Calculated properties

| formula | space group | system | functional | remark | result | observed |
|---|---|---|---|---|---|---|
| rhombohedral ReAgF6 | R-3 | - | WC | - | computed VBM–CBM gap 0.00 eV | - |
| triclinic SrHfSe3 | P-1 | fixed BaHfSe3 cell | AM05 | - | computed VBM–CBM gap 0.52 eV | - |
| orthorhombic Zn4SSe2Te | Amm2 | - | PBEsol | - | bulk modulus B 62 GPa | - |
| 3R delafossite YCuO2 | - | under biaxial strain of +1% in the (11-20) plane | WC | - | energy relative to the unstrained structure 2.494 meV atom⁻¹; mean in-plane stress (negative in compression) 2.608 GPa | - |
| ZnPbBiSb | Cc | - | HSE06 | - | ΔE_f 0.04 eV atom⁻¹ | - |
| tetragonal BaNbRhAs2 | I-4m2 | - | MACE-MPA-0 (machine-learned potential) | - | bulk modulus B 80 GPa | - |
| tetragonal Ti2VSn | P4/mmm | - | HSE06 | - | ΔE_f -0.27 eV atom⁻¹ | - |
| orthorhombic ZrGeO4 | Pmn2_1 | - | rev-vdW-DF2 | doubtful: it includes the strain energy of another functional's geometry | ΔE_f -2.65 eV atom⁻¹ | - |
| orthorhombic MnCoPtNi | Pmmm | under biaxial strain of -1.5% in the (001) plane | PBEsol | without LO-TO splitting | highest optical phonon frequency at Γ 283 cm-1 | - |
| tetragonal MgInZr8Cu2 | I4/mmm | - | PBEsol | - | atomic volume 20.3 Å3/atom | - |
| CsRb2KS2 | P-4m2 | - | r2SCAN | - | lowest optical phonon frequency at Γ (imaginary shown as negative) 46.87 cm-1; mean electronic dielectric constant ε_∞ 3.055; directionally averaged long-wavelength refractive index 1.748; optical birefringence (extraordinary minus ordinary) 0.003 | - |
| rhombohedral SrNiSi2 | R3m | - | SevenNet-0 (machine-learned potential) | - | shear modulus (VRH average) 18.32 GPa; E_VRH 50.53 GPa; elastic modulus C11 111.0 GPa; elastic modulus C12 80.49 GPa; elastic modulus C13 45.02 GPa; elastic modulus C33 85.12 GPa | - |
| L1₂-ordered Pt3Ag | - | under biaxial strain of +2.4% in the (001) plane | SCAN | - | electronic DOS in a window of about ±0.2 eV centered on the Fermi energy 0.808 states/eV per atom; mean magnitude of the group velocity on the Fermi surface 4.472 10⁵ m/s | - |
| rhombohedral LuBiO3 | R-3 | at a pressure of 8 GPa | r2SCAN | - | computed VBM–CBM gap 2.96 eV | - |
| tetragonal ordered Sr0.5Ca0.5S | P4/mmm | under biaxial strain of +3% in the (001) plane | r2SCANh | - | computed lowest direct bandgap 3.515 eV | - |
| hexagonal BN | - | at a pressure of 8 GPa | r2SCAN0 | doubtful: the step to a band edge, which was taken from another method's bands, may not hold here | computed VBM–CBM gap 6.54 eV | BN (hexagonal, P63/mmc) at ambient pressure: band gap = 6.4 eV (approximate) |